Computed values

With HSE06 + spin-orbit coupling, we obtain for a GaP0.25Sb0.75/In0.875Ga0.125As0.1875P0.8125 heterostructure on InP(001) a conduction-band edge of the second layer above that of the first layer of -0.514 eV, a valence-band edge of the first layer above that of the second layer of 0.842 eV, a computed E_g(first layer) of 0.858 eV and a computed E_g(second layer) of 1.19 eV.
With a dielectric-dependent hybrid + spin-orbit coupling, we obtain for a SrSnO3/K0.5Na0.5TaO3 heterostructure on BaSn0.25Ti0.75O3(001) (remark: this method failed a lab check: barrier for electrons) a conduction-band edge of the second layer above that of the first layer of -0.0466 eV.
With HSE06 + spin-orbit coupling, we obtain for an In0.5Al0.5As0.75P0.25/In0.6875Al0.3125As0.5P0.5 heterostructure on InP(001) a conduction-band edge of the second layer above that of the first layer of -0.143 eV, a valence-band edge of the first layer above that of the second layer of 0.00821 eV, a computed E_g(first layer) of 1.59 eV and a computed E_g(second layer) of 1.45 eV.
Calculations on an In0.25Al0.0625Ga0.6875As0.3125Sb0.6875/In0.625Ga0.375As heterostructure on InP(001) with HSE06 + spin-orbit coupling yield a conduction-band edge of the second layer above that of the first layer of -0.587 eV, a valence-band edge of the first layer above that of the second layer of 0.618 eV, a computed E_g(first layer) of 0.505 eV and a computed E_g(second layer) of 0.536 eV.
Calculations on a Ge/Ge0.9375Sn0.0625 heterostructure on Ge(001) with HSE06 + spin-orbit coupling yield a conduction-band edge of the second layer above that of the first layer of -0.0441 eV, a valence-band edge of the first layer above that of the second layer of -0.126 eV, a computed E_g(first layer) of 0.716 eV and a computed E_g(second layer) of 0.546 eV.
Calculations on an In0.5Ga0.5As0.3125Sb0.6875/Al0.8125Ga0.1875Sb heterostructure on GaSb(001) with HSE06 + spin-orbit coupling yield a conduction-band edge of the second layer above that of the first layer of 0.834 eV, a valence-band edge of the first layer above that of the second layer of 0.302 eV, a computed E_g(first layer) of 0.235 eV and a computed E_g(second layer) of 1.37 eV.
Calculations on a Ge/GaP0.6875Sb0.3125 heterostructure on Ge(110) with HSE06 + spin-orbit coupling (remark: this method failed a lab check: barrier for electrons) yield a conduction-band edge of the second layer above that of the first layer of 0.345 eV.
With HSE06 + spin-orbit coupling, we obtain for a Zn0.25Cd0.75S/GaAs heterostructure on Ge(110) (remark: this method failed a lab check: barrier for electrons) a conduction-band edge of the second layer above that of the first layer of 0.425 eV.